Calculated properties

Task: estimate the vdW-DF2 result for (H3PO)(PI3) in P1.
Answer: energy of formation -0.33 eV/atom